First-principles data

r2SCAN gives Mg_Rh at the Σ3 (112)[11̄0] STGB in CsCl-type RhAl (on the most open Rh site of the GB, 1 solute/0.87 nm²) (remark: not checked against measurements) a bulk-to-segregation-site energy difference for the solute, substitutional in bulk RhAl as reference (negative = exothermic segregation) of -0.47 eV.